formula, symmetry, case, theory, remark, result
nickel monoaluminide, Pm-3m, "Ni_{i}, near-⟨101⟩ Ni-Ni split interstitial on the Ni site", RPBE + dilute-defect thermodynamics with r2SCAN vibrations, not checked against measurements, "lg c_d at thermal equilibrium, 400 °C, stoichiometric material, c_d per lattice site -23.4; log10 of the equilibrium defect concentration per lattice site at 400 °C with 0.2 at.% excess Al -25.9; log10 of the equilibrium defect concentration per lattice site at 400 °C with 0.2 at.% excess Ni -22.1"
niobium disilicide, P6222, V_{Si}, r2SCAN + dilute-defect thermodynamics with r2SCAN vibrations, this method missed its lab check on diffusion in compounds, "lg c_d at thermal equilibrium, 400 °C, stoichiometric material, c_d per lattice site -17.2; log10 of the equilibrium defect concentration per lattice site at 400 °C with 0.2 at.% excess Nb -9.9; log10 of the equilibrium defect concentration per lattice site at 400 °C with 0.2 at.% excess Si -24.1"
dizirconium silicide, I4/mcm, Si_{Zr}, RPBE + dilute-defect thermodynamics with r2SCAN vibrations, not checked against measurements, "lg c_d at thermal equilibrium, 400 °C, stoichiometric material, c_d per lattice site -16.6; log10 of the equilibrium defect concentration per lattice site at 400 °C with 0.2 at.% excess Si -2.7; log10 of the equilibrium defect concentration per lattice site at 400 °C with 0.2 at.% excess Zr -35.3"
osmium monosilicide, Pm-3m, "Os_{i}, (Os-Os)_Os dumbbell interstitial, ~⟨01-1⟩ orientation", PBEsol + dilute-defect thermodynamics with r2SCAN vibrations, not checked against measurements; uses lower magnetic states in which it wasn't relaxed, "lg c_d at thermal equilibrium, 400 °C, stoichiometric material, c_d per lattice site -58.6; log10 of the equilibrium defect concentration per lattice site at 400 °C with 0.2 at.% excess Os -52.2; log10 of the equilibrium defect concentration per lattice site at 400 °C with 0.2 at.% excess Si -64.9"
Al3Ni, Pnma, "interstitial Al, in an open site, not as a dumbbell, lowest such form found", r2SCAN + dilute-defect thermodynamics with r2SCAN vibrations, not checked against measurements, "lg c_d at thermal equilibrium, 400 °C, stoichiometric material, c_d per lattice site -16.8; log10 of the equilibrium defect concentration per lattice site at 400 °C with 0.2 at.% excess Al -15.1; log10 of the equilibrium defect concentration per lattice site at 400 °C with 0.2 at.% excess Ni -18.1"
Al3Li, Pm-3m, "Li_{i}, near-⟨001⟩ Li-Li split interstitial on the Li site", PBEsol + dilute-defect thermodynamics with r2SCAN vibrations, not checked against measurements, "lg c_d at thermal equilibrium, 400 °C, stoichiometric material, c_d per lattice site -13.0; log10 of the equilibrium defect concentration per lattice site at 400 °C with 0.2 at.% excess Al -13.0; log10 of the equilibrium defect concentration per lattice site at 400 °C with 0.2 at.% excess Li -13.0"
zirconium trialuminide, Pm-3m, Zr_{Al}, RPBE + dilute-defect thermodynamics with r2SCAN vibrations, not checked against measurements, "lg c_d at thermal equilibrium, 400 °C, stoichiometric material, c_d per lattice site -5.3; log10 of the equilibrium defect concentration per lattice site at 400 °C with 0.2 at.% excess Al -8.2; log10 of the equilibrium defect concentration per lattice site at 400 °C with 0.2 at.% excess Zr -2.7"
Ni2Al3, P-3m1, "V_{Al}, Wyckoff multiplicity 2, site symmetry 3m.", PBEsol + dilute-defect thermodynamics with r2SCAN vibrations, the same calculation in r2SCAN missed its lab check on diffusion in compounds, "lg c_d at thermal equilibrium, 400 °C, stoichiometric material, c_d per lattice site -21.4; log10 of the equilibrium defect concentration per lattice site at 400 °C with 0.2 at.% excess Al -22.0; log10 of the equilibrium defect concentration per lattice site at 400 °C with 0.2 at.% excess Ni -20.5"
nickel monosilicide, Pnma, "Ni_{i}, in an interstitial hole (non-split), lowest formation energy among the sites found", PBEsol + dilute-defect thermodynamics with r2SCAN vibrations, not checked against measurements, "lg c_d at thermal equilibrium, 400 °C, stoichiometric material, c_d per lattice site -8.9; log10 of the equilibrium defect concentration per lattice site at 400 °C with 0.2 at.% excess Ni -3.7; log10 of the equilibrium defect concentration per lattice site at 400 °C with 0.2 at.% excess Si -15.0"
cobalt disilicide, Fm-3m, "Si_{i}, in an interstitial hole (non-split), lowest formation energy among the sites found", PBEsol + dilute-defect thermodynamics with r2SCAN vibrations, not checked against measurements; the vibrations may not be converged with the k-points, "lg c_d at thermal equilibrium, 400 °C, stoichiometric material, c_d per lattice site -18.7; log10 of the equilibrium defect concentration per lattice site at 400 °C with 0.2 at.% excess Co -20.5; log10 of the equilibrium defect concentration per lattice site at 400 °C with 0.2 at.% excess Si -17.4"
CuAl, C2/m, "Cu_{i}, in an interstitial hole, non-split, lowest formation energy among the sites found, unit cell with beta = 125 deg", r2SCAN + dilute-defect thermodynamics with r2SCAN vibrations, not checked against measurements, "lg c_d at thermal equilibrium, 400 °C, stoichiometric material, c_d per lattice site -3.8; log10 of the equilibrium defect concentration per lattice site at 400 °C with 0.2 at.% excess Al -4.3; log10 of the equilibrium defect concentration per lattice site at 400 °C with 0.2 at.% excess Cu -3.2"
Al3Hf, I4/mmm, "V_{Al}, TiAl3 prototype, Wyckoff site with 4 equivalent positions per conventional cell, site symmetry -4m2", r2SCAN + dilute-defect thermodynamics with r2SCAN vibrations, this method missed its lab check on diffusion in compounds, "lg c_d at thermal equilibrium, 400 °C, stoichiometric material, c_d per lattice site -19.3; log10 of the equilibrium defect concentration per lattice site at 400 °C with 0.2 at.% excess Al -22.6; log10 of the equilibrium defect concentration per lattice site at 400 °C with 0.2 at.% excess Hf -18.0"
pentamolybdenum trisilicide, I4/mcm, "V_{Si}, site with 4 equivalent positions in the cell and 422 symmetry", PBEsol + dilute-defect thermodynamics with r2SCAN vibrations, the same calculation in r2SCAN missed its lab check on diffusion in compounds, "lg c_d at thermal equilibrium, 400 °C, stoichiometric material, c_d per lattice site -12.1; log10 of the equilibrium defect concentration per lattice site at 400 °C with 0.2 at.% excess Mo -8.2; log10 of the equilibrium defect concentration per lattice site at 400 °C with 0.2 at.% excess Si -16.1"
hafnium monosilicide, Pnma, V_{Hf}, RPBE + dilute-defect thermodynamics with r2SCAN vibrations, the same calculation in r2SCAN missed its lab check on diffusion in compounds, "lg c_d at thermal equilibrium, 400 °C, stoichiometric material, c_d per lattice site -14.5; log10 of the equilibrium defect concentration per lattice site at 400 °C with 0.2 at.% excess Hf -26.5; log10 of the equilibrium defect concentration per lattice site at 400 °C with 0.2 at.% excess Si -6.0"
Al3Ti, I4/mmm, "Ti on Al's site paired with interstitial Al, lowest such form found, D022 structure", r2SCAN + dilute-defect thermodynamics with r2SCAN vibrations, not checked against measurements; uses lower magnetic states in which it wasn't relaxed, "lg c_d at thermal equilibrium, 400 °C, stoichiometric material, c_d per lattice site -28.0; log10 of the equilibrium defect concentration per lattice site at 400 °C with 0.2 at.% excess Al -33.4; log10 of the equilibrium defect concentration per lattice site at 400 °C with 0.2 at.% excess Ti -22.8"
Rh2Si, Pnma, "Rh_{i}, in an interstitial hole (non-split), lowest formation energy among the sites found", r2SCAN + dilute-defect thermodynamics with r2SCAN vibrations, not checked against measurements, "lg c_d at thermal equilibrium, 400 °C, stoichiometric material, c_d per lattice site -27.7; log10 of the equilibrium defect concentration per lattice site at 400 °C with 0.2 at.% excess Rh -25.0; log10 of the equilibrium defect concentration per lattice site at 400 °C with 0.2 at.% excess Si -32.8"
pentatungsten trisilicide, I4/mcm, "V_{W}, site symmetry -42m, multiplicity 4", PBEsol + dilute-defect thermodynamics with r2SCAN vibrations, the same calculation in r2SCAN missed its lab check on diffusion in compounds, "lg c_d at thermal equilibrium, 400 °C, stoichiometric material, c_d per lattice site -5.2; log10 of the equilibrium defect concentration per lattice site at 400 °C with 0.2 at.% excess Si -3.0; log10 of the equilibrium defect concentration per lattice site at 400 °C with 0.2 at.% excess W -6.4"
Al3V, I4/mmm, "Al on V's site, D022 structure", PBEsol + dilute-defect thermodynamics with r2SCAN vibrations, not checked against measurements, "lg c_d at thermal equilibrium, 400 °C, stoichiometric material, c_d per lattice site -12.6; log10 of the equilibrium defect concentration per lattice site at 400 °C with 0.2 at.% excess Al -4.2; log10 of the equilibrium defect concentration per lattice site at 400 °C with 0.2 at.% excess V -19.0"
titanium disilicide, Cmcm, "Ti_{Si}, lowest among the forms found for sites of Wyckoff multiplicity 4 and point symmetry m2m", r2SCAN + dilute-defect thermodynamics with r2SCAN vibrations, not checked against measurements, "lg c_d at thermal equilibrium, 400 °C, stoichiometric material, c_d per lattice site -16.1; log10 of the equilibrium defect concentration per lattice site at 400 °C with 0.2 at.% excess Si -22.6; log10 of the equilibrium defect concentration per lattice site at 400 °C with 0.2 at.% excess Ti -3.5"